DFT results

r2SCAN+rVV10 run on In2 Li1 P1 Te2 (No. 119) finished: magnetic moment per atom = 0.00 μ_B/atom
HSE06 run on Bi1 Cs1 Ge1 Mg3 (No. 129) finished: magnetic moment per atom = 0.00 μ_B/atom
r2SCAN+U+rVV10 run on magnesium titanium chloride (Mg2TiCl6) (No. 58) finished: magnetic moment per atom = 0.00 μ_B/atom
r2SCANh run on aluminum rhenium oxide (AlRe3O12) (No. 206) finished: magnetic moment per atom = 0.00 μ_B/atom
r2SCAN+rVV10 run on monazite-type CaSO4 finished: magnetic moment per atom = 0.00 μ_B/atom
r2SCAN+rVV10 run on Ca1 Ge1 Te2 (No. 166) finished: magnetic moment per atom = 0.00 μ_B/atom
HSE06 run on calcium beryllium antimonide (CaBe2Sb2) (No. 12) finished: magnetic moment per atom = 0.00 μ_B/atom
r2SCAN+rVV10 run on titanium ruthenium osmium phosphide (Ti3Ru2OsP3) (No. 8) (remark: the magnetic order is undecided) finished: magnetic moment per atom = 0.00 μ_B/atom
r2SCAN+rVV10 run on indium telluride (In3Te) (No. 229) finished: magnetic moment per atom = 0.00 μ_B/atom
HSE06 run on lead niobium oxide (PbNb2O6) (No. 60) finished: magnetic moment per atom = 0.00 μ_B/atom
r2SCAN run on lanthanum iridium antimonide (LaIrSb3) (No. 57) finished: magnetic moment per atom = 0.00 μ_B/atom
r2SCAN run on sodium niobium oxide (NaNbO2) (No. 194) finished: magnetic moment per atom = 0.00 μ_B/atom